Within r²SCAN, VRu6Ir2 (space group Cmcm) is found to have a bulk modulus of 335 GPa.
Th<sub>2</sub>PO<sub>2</sub> (space group P-3m1) was studied in r²SCAN, where its bulk modulus equals 138 GPa.
Zr2O3Te (space group Pcca) was studied in r2SCAN+rVV10, where its bulk modulus equals 74 GPa.
Within r²SCAN, CsC<sub>6</sub> (space group P6/mmm) is found to have a bulk modulus of 113 GPa.
Within r2SCAN+rVV10, Lu2MgHfTe6 (space group P-31m) is found to have a bulk modulus of 33 GPa.
Sr<sub>7</sub>Ta<sub>2</sub>O<sub>12</sub> (space group R32) was studied in r²SCAN, where its bulk modulus equals 95 GPa.
Within r²SCAN, Ta<sub>5</sub>B<sub>2</sub>C<sub>4</sub> (space group P6<sub>3</sub>/mmc) is found to have a bulk modulus of 334 GPa.
Zr2Ni2Sn (space group P4/mbm) was studied in r²SCAN, where its bulk modulus equals 146 GPa.